Simulation summary

- TiZnGa (P-6m2, no. 187): DFT (PBEsol) C13 66.25 GPa, C33 206.8 GPa, C44 96.13 GPa, Drude plasma energy ħω_p averaged over directions 3.266 eV, ħω_p,ab 2.050 eV, Drude plasma energy ħω_p along the c axis 4.857 eV
- Zr2Ag3Ge (Pmm2, no. 25): MACE-MPA-0 (machine-learned potential) (remark: without LO-TO splitting) highest-frequency Γ mode without LO–TO splitting 199 1/cm
- IrTeI (P3m1, no. 156): DFT-LDA directionally averaged hole effective mass (harmonic mean) 0.609 m_e
- tantalum diselenide (TaSe2) (R-3m, no. 166), +3% biaxial strain in the (0001) plane: optB88-vdW lowest q = 0 optical phonon frequency ν_opt (minus sign if imaginary) 128.9 1/cm
- Y3ScO6 (R-3), +2% uniaxial strain along [11-20], other dimensions held: HSE06 hybrid DFT calculated energy gap 6.10 eV
- In3Ga (Pm-3m): DFT (PBEsol) formation enthalpy 0.04 eV atom⁻¹
- Li2H4O2BrI (Pmm2, no. 25), -0.5% uniaxial strain along [001]: r2SCAN meta-GGA cell parameter a 4.218 Å, b-axis lattice constant 6.200 Å, cell parameter along the c axis 5.433 Å, D_calc 3.000 g cm⁻³, average nearest-neighbour interatomic distance 1.498 Å, shortest bond length from Li to its first coordination sphere 2.031 Å
- Lu3FeSb (Pm-3m): HSE06 hybrid DFT Debye temperature from elastic constants 171.5 K